We ran SevenNet-0 (machine-learned potential) on the neutral point defect Cu<sub>i</sub> in Cd<sub>3</sub>Hg<sub>2</sub>S<sub>4</sub>Se (space group Cm) (30-atom supercell, elemental reference states) and found that its defect formation enthalpy ΔH<sub>f</sub> is 0.50 eV.
When a neutral Cu interstitial in Zr3Ge3N8 (space group C2) (28-atom cell, from the pure elements) is calculated with PET-OMat-S (machine-learned potential), the defect formation enthalpy ΔH<sub>f</sub> is 1.95 eV.
We ran PET-OMat-S (machine-learned potential) on the neutral point defect V<sub>S</sub> in HfSSe (space group P3m1) (referenced to the elemental phases, 27 atoms per supercell, biaxial ε<sub>∥</sub> = +1.5% in (0001)) (remark: doubtful: it includes the strain energy of another functional's geometry) and found that its defect formation enthalpy ΔH<sub>f</sub> is 3.37 eV.
We ran PBE on the neutral point defect V<sub>Cd</sub> in CdInO<sub>4</sub>Sc (space group R3m) (28-atom supercell, elemental reference states) and found that its defect formation enthalpy ΔH<sub>f</sub> is 5.07 eV.
We ran PBE+D3(BJ) on a neutral Al vacancy in alpha-NaAlO2 (space group R-3m) (under +1.2% of biaxial strain in the (0001) plane (on the ordered crystal's own axes), 28-atom cell, from the pure elements) (remark: doubtful: it includes the strain energy of another functional's geometry) and found that its defect formation enthalpy ΔH<sub>f</sub> is 11.53 eV.
When a neutral O vacancy (site 2 of 2) in SiO2 (space group Fddd) (36-atom cell, Si-rich) is calculated with PET-OMat-S+D3(BJ) (machine-learned potential), the defect formation enthalpy ΔH<sub>f</sub> is 1.20 eV.
We ran LDA on the neutral point defect W<sub>Ta</sub> in N<sub>2</sub>TaW (space group Imm2) (32-atom supercell, elemental reference states) (remark: doubtful: it includes the strain energy of another functional's geometry) and found that its defect formation enthalpy ΔH<sub>f</sub> is 2.45 eV.
When the neutral point defect O<sub>i</sub> in 2H-Se<sub>2</sub>Ta (space group P6<sub>3</sub>/mmc) (supercell of 24 atoms, under tantalum-rich conditions) is calculated with r2SCAN+D3(BJ), the defect formation enthalpy ΔH<sub>f</sub> is -1.41 eV.